r²SCANh gives Ge7Si [P-43m] (remark: without LO-TO splitting) a top optical phonon of 394 cm-1.
r²SCAN+U gives Cs2CuVO4 [C2/m] a bulk modulus of 18 GPa.
PBEsol gives the (10-13) surface of Pd3Pb2Sb [P63/mmc] a surface energy of 0.72 J/m2.
Meep, on r²SCAN with the gap of HSE06 gives triclinic Gd3O24Y13 [P1, #1] a wire-grid extinction ratio at 193 nm of 7.1 dB and a wire-grid transmittance at 193 nm of 58 %.
an optimally tuned hybrid (PBE-based, with a spin-orbit correction) gives hexagonal IrNaSe2 [P6_3/mmc, #194] a computed excess of the least direct gap over the band gap, by the optimally tuned hybrid of 0.10 eV.
r2SCAN gives triclinic C8F18Li18Mn4Ni3O24Zn [P-1, #2] (remark: the magnetic order is undecided) a net moment of 0.03 μB/atom.
r²SCAN+U predicts that tetragonal CuMg3O4 [I4/mmm, #139] has a volume of 9.3 Å³/atom.
r2SCAN gives cubic BaGeHgSr [F-43m, #216] a density of 6.44 g/cm³, an energy above competing phases of 22 meV/atom and a cohesive energy of 2.68 eV/atom.
r2SCAN gives LiMg3Zr4N8 [P-4m2] a volume of 11.4 Å³/atom.
HSE06 predicts that orthorhombic Al3InP4 [Pmn2_1, #31] has a computed least direct gap of 2.59 eV, a computed band gap with spin-orbit coupling of 2.41 eV, a density of 3.06 g/cm³ and an energy above competing phases of 7 meV/atom.
r2SCAN predicts that rhombohedral Al3CoO6 [R3, #146] has an energy of formation of -2.80 eV/atom.
Boltzmann equation in r²SCAN predicts that Cs2PbGe [I-4c2] (temperature: 300) has a mean width of the phonons, as a share of their frequency, at 300 K by the Boltzmann equation in r2SCAN of 9.60 %.
r²SCAN+rVV10 predicts that the (210) surface of In2BiTe [P4/mmm] has a surface energy of 0.50 J/m2.
r2SCAN predicts that trigonal BaCuK [P-3m1, #164] has a bulk modulus of 9 GPa.
r²SCAN+rVV10 gives monoclinic HgMg2Te3 [Cc, #9] a computed band gap of 1.71 eV.
r2SCAN predicts that orthorhombic perovskite AgNbO3 [Pbcm, #57] has a shear modulus of 49 GPa and a Young's modulus of 133 GPa.